* layered hexagonal (held flat) GaN with Li on 16.7% of the cation sites and Ta on 16.7% of the cation sites, stress-free, one quasi-random Ga32Li8Ta8N48 cell: LDA (remark: not checked against measurements) lattice parameter a 3.358 Å, lattice parameter c 4.528 Å
* cadmium telluride (CdTe), Va_Te–In_Cd pair, charge +1, atom: Te with 3 Cd at 2.81 to 2.84 Å and 1 In at 3.11 Å, 3.1 Å from the defect: HSE06 ΔSCF on r²SCAN geometries (remark: such values missed their lab check, which had only other elements) ΔEB(Te 3d) relative to the perfect crystal 0.02 eV
* single-layer CuGaP2S6 with the CuInP2S6 structure, polarization up, relaxed from polar initial positions: LDA (remark: not checked against measurements; another form is lower than the polar one) lattice parameter 5.881 Å, thickness t between the top and bottom planes of atoms 3.22 Å, OOP 2D polarization (positive when pointing up) 3.85 pC/m, change in electrostatic potential from the vacuum below to the vacuum above 0.434 V
* homogeneous gas-phase protolytic reaction between In(CH3)F2 and HF producing InF3 and CH4: transition-state theory with Eckart tunneling on PBE0-D3(BJ)//ωB97X-D3(BJ) (remark: the same calculation in ωB97M-V missed its lab check on rates) log10 of the high-pressure-limit rate constant (cm³ molecule⁻¹ s⁻¹) at 100 °C -20.8, log10 of the high-pressure-limit rate constant (cm³ molecule⁻¹ s⁻¹) at 200 °C -19.3, log10 of the high-pressure-limit rate constant (cm³ molecule⁻¹ s⁻¹) at 300 °C -18.2, log10 of the high-pressure-limit rate constant (cm³ molecule⁻¹ s⁻¹) at 400 °C -17.4
* sapphire (alumina), point defect Re_Al, total spin moment of 3 μB in the +1 charge state and 2 μB in the 0 charge state: HSE06 (remark: such values missed their lab check) emission linewidth at 0 K for electron capture by the +1 charge state 0.72 eV, spectral width of the emission at T = 0 K (h⁺ capture, initial q = 0) 0.73 eV
* surface reaction Rh(acetylacetonate)* + H* → Rh* + acetylacetone* on Rh(100), Hacac: acetylacetone (enol), acac: acetylacetonate: optB88-vdW//rev-vdW-DF2 (remark: the same calculation in rev-vdW-DF2 missed its lab check) ΔE‡ from the separately adsorbed reactants 1.13 eV
* dimerized silicon (100)-(2×1) whose dimers each carry one hydrogen atom and one OH group, the latter always on the same side of the row, reaction O-H* + O-SiH2(NEt2)* → (O)2SiH2* + HNEt2 (later ligand exchange; following O-H* + SiH2(NEt2)2 → O-SiH2(NEt2)* + HNEt2; the grafted Si is bonded to one O of the surface), calculated in a cell of 1.18 square nanometers: HSE06-D3(BJ)//r²SCAN+rVV10 with a CCSD(T) cluster correction (remark: not checked against measurements; may be largely strain) ΔE_rxn (to separated products) 0.20 eV, energy of reaction to the adsorbed products, without desorption -0.19 eV, volatile by-product desorption energy 0.39 eV
* polar orthorhombic (Pca21) Hf0.5Zr0.5O2 with Al on 6.25% of the cation sites and compensating vacancies on 1.56% of the O sites, (001) film at +1% biaxial strain, one quasi-random Hf15Zr15Al2O63 cell, uniform polarization reversal with the polar and spacer layers swapping roles: HSE06 on r²SCAN+rVV10 geometries calculated Eg (at the transition state) 5.08 eV
* hydroxylated monoclinic HfO2(-111), with 2.3 terminal OH and 2.3 bridging OH per nm², surface Hf atom (bonded to 6 O, and to N of the adsorbate; 1.8 Å below the adsorbate-free surface's top heavy atom; one of 2 alike) beside the adsorbed product of the step O-Hf(NMe2)3* + O → O-Hf(NMe2)2(NMeCH2)* + OH (earlier: Hf(NMe2)4 binds at O-H and loses NMe2 as HNMe2), coverage 0.76 per nm²: r²SCAN ΔSCF on r²SCAN+rVV10 geometries (remark: its lab check passed, but had no case like this; the product may have lower forms; less sure for a transition metal in a compound) Hf 4f7/2 core-level shift with respect to the substrate line -0.08 eV, Hf 4f7/2 initial-state shift vs. the substrate line -0.01 eV, screening component of the substrate-referenced hafnium 4f7/2 binding-energy shift -0.07 eV
* CHCHCH* → CHCHC* + H* on the Si-terminated Mo5Si3(110) surface: rev-vdW-DF2 (remark: the barrier may be too low, as DFT didn't follow the whole path; the barrier may be far too high, as the path may not begin at the reactant's lowest pose) C-H bond length in the transition state (breaking bond) 1.72 Å, rigid-slab imaginary frequency at the first-order saddle point, given as a positive number 828 cm⁻¹, Q_ads^TS (Bader, net) -2.09 e, zero-point vibrational energy correction to the forward reaction barrier -0.18 eV
* reaction Ni(dmap)* → Ni(CH3N(CH3)CH2C(CH3)O)* + H* on Al-terminated Ni2Al3(10-11), dmap: 1-dimethylamino-2-propoxide: RPBE//rev-vdW-DF2 (remark: this method puts whole depositions too far uphill) surface reaction energy ΔE, each adsorbate in its own cell 0.55 eV
* Ca/Ta co-substituted Pca2₁ ZrO2 (Ca on 6.25% of cation sites, Ta on 12.5% of cation sites), zero stress, single Zr26Ta4Ca2O64 SQS, homogeneous polarization switching via Pbcm, O ions crossing the cation planes: HSE06 on r²SCAN+rVV10 geometries calculated Eg (at the transition state) 4.78 eV